Computed values

| formula | symmetry | experiment | method | ΔH_f [eV atom⁻¹] |
|---|---|---|---|---|
| Zr3Ti2Si3 | P63/mcm | - | DFT (r2SCAN) | -0.9 |
| Al2SbAs | Pmn21 | - | r2SCAN+rVV10 | -0.4 |
| CoSn2Ge | Cmce | - | DFT (r2SCAN) | 0.1 |
| BeSe | Pmna | - | r2SCANh | -0.8 |
| Ba2CuInS4 | I-4 | - | hybrid DFT (HSE06) | -1.4 |
| HgBiAs | P3m1 | - | r2SCAN+rVV10 | 0.1 |
| YScO3 | P63cm | - | hybrid DFT (HSE06) | -3.7 |
| AlSe2 | P-3m1 | - | r2SCAN+rVV10 | -0.6 |
| BaBPO5 | P3221 | - | r2SCAN+rVV10 | -3.0 |
| Cu6C5N | P3m1 | - | r2SCAN+rVV10 | 0.2 |
| Li2Al2TiSi3O12 | P21 | - | DFT (r2SCAN) | -3.0 |
| ZnCl2 | P-3m1 | ZnCl2 (phase not stated): formation enthalpy -1.4339 eV/atom (298.15 K) | DFT (r2SCAN) | -1.3 |
| SrPtO3 | Cmcm | - | DFT (r2SCAN) | -1.7 |
| Ca2LaGeS4Cl3 | Cmc21 | - | DFT (r2SCAN) | -2.1 |
| Ag2CdO(CO3) | Pmma | - | r2SCAN+rVV10 | -0.9 |
| Hf2N | I41/amd | - | DFT (r2SCAN) | -1.3 |